At the DFT (PBE) level, a sheet of GeSc2Te4 shows a mean distance to the nearest neighbour of 2.862 Å, a height between the outermost atoms of 11.08 Å, a lattice constant a of 4.107 Å and a mean distance from the Sc site to its 6 nearest neighbours of 2.945 Å.

At the DFT (r2SCAN) level, ScAlO₃ [P4/mbm, #127] shows an energy of formation of -3.35 eV per atom.

At the PET-OMat-S (machine-learned potential) level, GeScBiTe₄ [Cccm, #66] shows an energy of formation of -0.43 eV per atom.

At the PBE+D3(BJ) level, LiOH [P4/nmm, #129] shows a static permittivity of 7.0.

At the DFT (PBEsol) level, AlGaO₃ [R3̄, #148] (-1.5% (0001) biaxial strain) shows a strain normal to the (0001) plane of 0.960 %.

At the PET-OMat-S (machine-learned potential) level, BaCaVO4 [I4mm] (-1.5% biaxial strain in the (100) plane) shows an energy relative to the unstrained cell of 3.208 meV/atom and a mean in-plane stress, positive in tension of -2.439 GPa.

At the DFT (PBE) level, TaWC2 [Fd-3m] shows an energy relative to the R-3m order of 0.602 meV/atom.

At the rev-vdW-DF2 level, HfVTe₄ [P2/m, #10] shows a volume of 27.4 Å³ per atom.